[PBE] CdHgZn2S4 in Cm, (010) surface, 7.9 Å film: CBM depth below vacuum = 3.72 eV
[PBE] Sn2Ge3Se2Te3 in Cm, (010) surface, 6.3 Å film: CBM depth below vacuum = 4.19 eV